DFT results

crystal	symmetry	case	functional	remark	formation energy [eV]
ordered Rb2S0.5Se0.5	P4/mmm	neutral antisite sulfur on the selenium sublattice, vs. pure elements, 48 atoms/cell	SevenNet-l3i5+D3(BJ) (machine-learned potential)	-	-0.09
Bi3Au3Ba	P6_3/m	neutral vacancy on the gold sublattice, vs. pure elements, 28 atoms/cell	r²SCAN	-	0.59
TiLu2O5	C2/c	neutral vacancy on the oxygen sublattice (site 2 of 3), vs. pure elements, 32 atoms/cell	MACE-MPA-0 (machine-learned potential)	-	6.20
Pd3As	P1	neutral interstitial hydrogen, palladium-rich, 32 atoms/cell	MS1	doubtful: it includes the strain energy of another functional's geometry	0.17
BiSnRb	P6_3mc	neutral vacancy on the rubidium sublattice, vs. pure elements, 24 atoms/cell	GGA-PBEsol	-	1.59
Ca3Sc3ZnS8	R-3m	neutral S interstitial, 60-atom cell, from the pure elements	DFT-LDA	doubtful: it includes the strain energy of another functional's geometry	0.54
CdBaOSe	P6_3mc	neutral vacancy on the oxygen sublattice, vs. pure elements, 32 atoms/cell	GGA-PBEsol	-	3.79
LaK2RbI6	R3	neutral vacancy on the potassium sublattice (site 2 of 2), vs. pure elements, 30 atoms/cell	SCAN+rVV10	doubtful: it includes the strain energy of another functional's geometry	4.74